Formula  Symmetry  System  Functional  Result
Ir$_3$In  Pm$\bar{3}$m  -  DFT (PBEsol)  N(E) within ~0.2 eV of E$_F$ 1.017 states/eV per atom; Hill shear modulus 96.57 GPa; aggregate Young's modulus Y (VRH) 259.9 GPa; stiffness matrix element C11 353.4 GPa; stiffness matrix element C12 243.9 GPa; stiffness matrix element C44 141.1 GPa
Sc$_2$O$_2$Se  I4/mmm  -  MACE-MPA-0 (machine-learned potential)  stiffness matrix element C44 4.14 GPa
HgS$_2$  Pa$\bar{3}$  -  MACE-MPA-0 (machine-learned potential)  volume per atom 22.9 Å³ per atom
CsKHfF6  P3m1  +2.4% biaxial strain in the (0001) plane  DFT (PBEsol)  strain energy 1.968 meV atom⁻¹; avg. in-plane stress (+ = tension) 1.055 GPa
GaB$_3$N$_2$P$_2$  P3m1  -  GFN1-xTB (tight binding)  volume per atom 10.7 Å³ per atom
HgZnSTe  R3m  -  DFT (r2SCAN)  formation energy from the elements -0.36 eV per atom
YGaAl$_2$N$_4$  C2/m  uniaxial [100] strain of +1%  PET-MAD-S 1.6 (machine-learned potential)  volume per atom 10.2 Å³ per atom
sulvanite-type copper niobium sulfide  -  -  DFT (PBE)  bulk modulus K 39 GPa